Simulation summary

We ran PBEsol on Sr2Sn2AsP [Pm] (remark: doubtful) and found that its mixing enthalpy with respect to Cmcm SrSnAs and Cmcm SrSnP is 11.21 meV/atom.